DFT results

| crystal | space group | case | theory | lower Cl vibrational frequency ħω normal to the jump path in a rigid host lattice [meV] | upper local-mode energy ħω_⊥ of chlorine transverse to the path (frozen host) [meV] |
|---|---|---|---|---|---|
| titanium nitride | No. 225 | migration of the Cl interstitial, in its equilibrium configuration Cl kicks out a host N and occupies its site, at the rate-limiting transition state for 3D diffusion, Cl coordinated by 4 N and 4 Ti, host N displaced off-lattice | r2SCAN meta-GGA | 62 | 62 |
| Ta | Im-3m | Cl migration by the interstitial mechanism, at the highest saddle for diffusion in three dimensions, Cl next to 8 Ta | r2SCAN meta-GGA | 52 | 52 |